Simulation summary

We ran PBEsol on r2SCAN geometries on Re_Zr in a-Ni50Zr50 (mean over sites) (remark: not checked against measurements; a learned potential made the glass; only 2 sites gave a value) and found that its substitution energy (against bulk Re and bulk Zr) is 0.63 eV.
We ran r²SCAN on Re on Ti's site in amorphous Ti42Si8N50 (mean over sites) (remark: not checked against measurements; a learned potential made the glass) and found that its substitution energy (against bulk Re and bulk Ti) is 3.18 eV.
When Rh substituting for one Ta atom at a depth of 4.2 Å in Si-terminated TaSi2(10-12) is calculated with RPBE on rescaled rev-vdW-DF2 geometries (remark: the same calculation in rev-vdW-DF2 missed its lab check on pure metals), the substitution energy (Rh taken from solid Rh, Ta returned to solid Ta) is 0.85 eV.
When Zr substituting for one Rh atom at a depth of 5.2 Å in Rh(110) is calculated with BEEF-vdW on rescaled rev-vdW-DF2 geometries (remark: the same calculation in rev-vdW-DF2 missed its lab check on pure metals), the substitution energy (Zr taken from solid Zr, Rh returned to solid Rh) is -2.29 eV.